Task: estimate the r²SCAN result for YTiNbO$_{6}$ (P2$_{1}$/c, No. 14).
Answer: κ$_{L}$ along the highest-κ direction at 300 K (r2SCAN, BTE) 6.00 W/(m K)

Q: What does r²SCAN give for ScGaO$_{3}$ (C2/m, No. 12) (temperature: 300)?
A: The κ$_{L}$ along the highest-κ direction at 300 K (r2SCAN, BTE) is 32.87 W/(m K), the isotope-pure κ$_{ph}$ at T = 300 K, averaged over directions (BTE, r2SCAN) is 22.70 W/(m K), the 4ph scattering rate Γ$_{4ph}$ normalised by the total rate for heat-carrying modes at 300 K (BTE with r2SCAN force constants) is 3.7 %, the cutoff MFP giving half of the total lattice thermal conductivity at 300 K by the BTE with the r2SCAN meta-GGA is 68.6 nm, the lattice thermal conductivity along the a axis at 300 K from the Boltzmann transport equation with r2SCAN is 16.18 W/(m K) and the component of the lattice thermal conductivity tensor along b at 300 K (DFT-r2SCAN, BTE) is 32.87 W/(m K).

Q: What does r2SCAN+rVV10 give for LiCaAs (Pnma, No. 62)?
A: The κ$_{L}$ along the highest-κ direction at 300 K (r2SCAN, BTE) is 6.70 W/(m K).

Task: estimate the r²SCAN result for La$_{3}$AlO$_{6}$ (Cmc2$_{1}$, No. 36).
Answer: κ$_{L}$ along the highest-κ direction at 300 K (r2SCAN, BTE) 4.16 W/(m K)

Task: estimate the r2SCAN+rVV10 result for chalcopyrite zinc tin arsenide.
Answer: κ$_{L}$ along the highest-κ direction at 300 K (r2SCAN, BTE) 18.69 W/(m K) and isotope effect P = κ$_{pure}$/κ$_{nat}$ − 1 on the lattice thermal conductivity at 300 K in vdW-corrected r2SCAN 2.73 %

Task: estimate the r²SCAN result for ZnIn$_{2}$SnO$_{6}$ (R3, No. 146).
Answer: κ$_{L}$ along the highest-κ direction at 300 K (r2SCAN, BTE) 7.07 W/(m K)

Q: What does r²SCAN give for OsSn (P2$_{1}$3, No. 198)?
A: The κ$_{L}$ along the highest-κ direction at 300 K (r2SCAN, BTE) is 3.41 W/(m K) and the relative increase in r²SCAN κ$_{lat}$ at T = 300 K on removing phonon-isotope scattering is 0.8 %.

Q: What does r²SCAN give for Zn$_{2}$Al$_{2}$O$_{5}$ (R3m, No. 160)?
A: The κ$_{L}$ along the highest-κ direction at 300 K (r2SCAN, BTE) is 18.14 W/(m K).

Q: What does r²SCAN give for Ti(CO3)2 (Pa-3) (temperature: 300)?
A: The κ$_{L}$ along the highest-κ direction at 300 K (r2SCAN, BTE) is 1.35 W/(m K), the isotope-pure κ$_{ph}$ at T = 300 K, averaged over directions (BTE, r2SCAN) is 1.36 W/(m K), the 4ph scattering rate Γ$_{4ph}$ normalised by the total rate for heat-carrying modes at 300 K (BTE with r2SCAN force constants) is 33.9 %, the cutoff MFP giving half of the total lattice thermal conductivity at 300 K by the BTE with the r2SCAN meta-GGA is 2.8 nm, the lattice thermal conductivity along the a axis at 300 K from the Boltzmann transport equation with r2SCAN is 1.35 W/(m K) and the component of the lattice thermal conductivity tensor along b at 300 K (DFT-r2SCAN, BTE) is 1.35 W/(m K).

Q: What does r2SCAN+rVV10 give for MgTeO4 (P21/c) (temperature: 300)?
A: The κ$_{L}$ along the highest-κ direction at 300 K (r2SCAN, BTE) is 26.70 W/(m K), the isotope-pure κ$_{ph}$ at T = 300 K, averaged over directions (BTE, r2SCAN) is 20.55 W/(m K), the 4ph scattering rate Γ$_{4ph}$ normalised by the total rate for heat-carrying modes at 300 K (BTE with r2SCAN force constants) is 3.3 %, the cutoff MFP giving half of the total lattice thermal conductivity at 300 K by the BTE with the r2SCAN meta-GGA is 55.8 nm, the lattice thermal conductivity along the a axis at 300 K from the Boltzmann transport equation with r2SCAN is 20.77 W/(m K) and the component of the lattice thermal conductivity tensor along b at 300 K (DFT-r2SCAN, BTE) is 18.80 W/(m K).

Q: What does r²SCAN give for CeHf$_{3}$O$_{8}$ (P1, No. 1)?
A: The κ$_{L}$ along the highest-κ direction at 300 K (r2SCAN, BTE) is 5.55 W/(m K).

Task: estimate the r²SCAN result for BeCdSi2P4 (I-4).
Answer: κ$_{L}$ along the highest-κ direction at 300 K (r2SCAN, BTE) 20.56 W/(m K) and relative increase in r²SCAN κ$_{lat}$ at T = 300 K on removing phonon-isotope scattering 4.58 %

Task: estimate the r2SCAN+rVV10 result for ZnSc2O4 (Fd-3m).
Answer: κ$_{L}$ along the highest-κ direction at 300 K (r2SCAN, BTE) 16.73 W/(m K)

Q: What does r²SCAN give for A-type Y2O3 (P-3m1) (temperature: 300)?
A: The κ$_{L}$ along the highest-κ direction at 300 K (r2SCAN, BTE) is 5.83 W/(m K), the isotope-pure κ$_{ph}$ at T = 300 K, averaged over directions (BTE, r2SCAN) is 5.79 W/(m K), the 4ph scattering rate Γ$_{4ph}$ normalised by the total rate for heat-carrying modes at 300 K (BTE with r2SCAN force constants) is 11.6 %, the cutoff MFP giving half of the total lattice thermal conductivity at 300 K by the BTE with the r2SCAN meta-GGA is 11.3 nm, the lattice thermal conductivity along the a axis at 300 K from the Boltzmann transport equation with r2SCAN is 5.83 W/(m K) and the component of the lattice thermal conductivity tensor along b at 300 K (DFT-r2SCAN, BTE) is 5.83 W/(m K).
Experimentally, Y2O3 (cubic, Ia-3) has a thermal conductivity of 13.4 W/(m K) (single crystal).

Q: What does r²SCAN give for Zr$_{3}$MoN$_{6}$ (Cmc2$_{1}$, No. 36)?
A: The κ$_{L}$ along the highest-κ direction at 300 K (r2SCAN, BTE) is 7.84 W/(m K).

Task: estimate the r2SCAN+rVV10 result for AgCdAlTe$_{3}$ (I$\bar{4}$2d, No. 122) (temperature: 300).
Answer: κ$_{L}$ along the highest-κ direction at 300 K (r2SCAN, BTE) 1.68 W/(m K), isotope-pure κ$_{ph}$ at T = 300 K, averaged over directions (BTE, r2SCAN) 1.59 W/(m K), 4ph scattering rate Γ$_{4ph}$ normalised by the total rate for heat-carrying modes at 300 K (BTE with r2SCAN force constants) 22.5 %, cutoff MFP giving half of the total lattice thermal conductivity at 300 K by the BTE with the r2SCAN meta-GGA 115.0 nm, lattice thermal conductivity along the a axis at 300 K from the Boltzmann transport equation with r2SCAN 1.68 W/(m K) and component of the lattice thermal conductivity tensor along b at 300 K (DFT-r2SCAN, BTE) 1.68 W/(m K)

Task: estimate the r2SCAN+rVV10 result for Cd$_{5}$OS$_{4}$ (I$\bar{4}$, No. 82) (temperature: 300).
Answer: κ$_{L}$ along the highest-κ direction at 300 K (r2SCAN, BTE) 5.65 W/(m K), isotope-pure κ$_{ph}$ at T = 300 K, averaged over directions (BTE, r2SCAN) 5.28 W/(m K), 4ph scattering rate Γ$_{4ph}$ normalised by the total rate for heat-carrying modes at 300 K (BTE with r2SCAN force constants) 23.0 %, cutoff MFP giving half of the total lattice thermal conductivity at 300 K by the BTE with the r2SCAN meta-GGA 95.0 nm, lattice thermal conductivity along the a axis at 300 K from the Boltzmann transport equation with r2SCAN 5.65 W/(m K) and component of the lattice thermal conductivity tensor along b at 300 K (DFT-r2SCAN, BTE) 5.65 W/(m K)

Task: estimate the r2SCAN+rVV10 result for Cu$_{3}$TaTe$_{2}$S$_{2}$ (Cmm2, No. 35).
Answer: κ$_{L}$ along the highest-κ direction at 300 K (r2SCAN, BTE) 5.79 W/(m K)

Task: estimate the r²SCAN result for Zn$_{3}$TeS$_{2}$ (Cc, No. 9).
Answer: κ$_{L}$ along the highest-κ direction at 300 K (r2SCAN, BTE) 15.03 W/(m K)

Q: What does r²SCAN give for Mg$_{2}$CdSeS$_{2}$ (Cmc2$_{1}$, No. 36)?
A: The κ$_{L}$ along the highest-κ direction at 300 K (r2SCAN, BTE) is 8.08 W/(m K).

Task: estimate the r²SCAN result for AgZnGaSe3 (C2221) (temperature: 300).
Answer: κ$_{L}$ along the highest-κ direction at 300 K (r2SCAN, BTE) 1.80 W/(m K), isotope-pure κ$_{ph}$ at T = 300 K, averaged over directions (BTE, r2SCAN) 1.59 W/(m K), 4ph scattering rate Γ$_{4ph}$ normalised by the total rate for heat-carrying modes at 300 K (BTE with r2SCAN force constants) 26.2 %, cutoff MFP giving half of the total lattice thermal conductivity at 300 K by the BTE with the r2SCAN meta-GGA 28.0 nm, lattice thermal conductivity along the a axis at 300 K from the Boltzmann transport equation with r2SCAN 1.31 W/(m K) and component of the lattice thermal conductivity tensor along b at 300 K (DFT-r2SCAN, BTE) 1.63 W/(m K)

Q: What does r²SCAN give for GdAgTe2 (P-421m) (temperature: 300) (remark: without scattering by spins)?
A: The κ$_{L}$ along the highest-κ direction at 300 K (r2SCAN, BTE) is 0.98 W/(m K), the isotope-pure κ$_{ph}$ at T = 300 K, averaged over directions (BTE, r2SCAN) is 0.98 W/(m K), the lattice thermal conductivity along the a axis at 300 K from the Boltzmann transport equation with r2SCAN is 0.98 W/(m K), the component of the lattice thermal conductivity tensor along b at 300 K (DFT-r2SCAN, BTE) is 0.98 W/(m K) and the κ$_{L}$ along c at 300 K (r2SCAN-BTE) is 0.98 W/(m K).

Q: What does r²SCAN give for ordered Mg$_{0.5}$Zn$_{0.5}$S (P$\bar{4}$m2, No. 115)?
A: The κ$_{L}$ along the highest-κ direction at 300 K (r2SCAN, BTE) is 18.96 W/(m K).

Task: estimate the r2SCAN+rVV10 result for AgCu$_{2}$TaSe$_{4}$ (P$\bar{4}$2m, No. 111).
Answer: κ$_{L}$ along the highest-κ direction at 300 K (r2SCAN, BTE) 4.55 W/(m K)

Task: estimate the r²SCAN result for δ′-strontium metasilicate.
Answer: κ$_{L}$ along the highest-κ direction at 300 K (r2SCAN, BTE) 2.41 W/(m K)

Q: What does r²SCAN give for Sr2ScTaO6 (P21/c)?
A: The κ$_{L}$ along the highest-κ direction at 300 K (r2SCAN, BTE) is 3.53 W/(m K).

Q: What does r²SCAN give for Ba$_{2}$Mg$_{3}$F$_{10}$ (C2/m, No. 12)?
A: The κ$_{L}$ along the highest-κ direction at 300 K (r2SCAN, BTE) is 1.85 W/(m K).

Q: What does r2SCAN+rVV10 give for BeCdGe$_{2}$As$_{4}$ (I$\bar{4}$, No. 82)?
A: The κ$_{L}$ along the highest-κ direction at 300 K (r2SCAN, BTE) is 15.31 W/(m K).

Task: estimate the r2SCAN+rVV10 result for Ag2MgGeSe4 (I-4).
Answer: κ$_{L}$ along the highest-κ direction at 300 K (r2SCAN, BTE) 0.43 W/(m K)

Q: What does r2SCAN+rVV10 give for Cd$_{2}$GeTe$_{4}$ (I$\bar{4}$, No. 82)?
A: The κ$_{L}$ along the highest-κ direction at 300 K (r2SCAN, BTE) is 3.15 W/(m K).

Q: What does r²SCAN give for NaInS$_{2}$ (R$\bar{3}$m, No. 166)?
A: The κ$_{L}$ along the highest-κ direction at 300 K (r2SCAN, BTE) is 3.36 W/(m K).

Q: What does r2SCAN+rVV10 give for BaSrMgSb$_{2}$ (Cmc2$_{1}$, No. 36)?
A: The κ$_{L}$ along the highest-κ direction at 300 K (r2SCAN, BTE) is 2.57 W/(m K).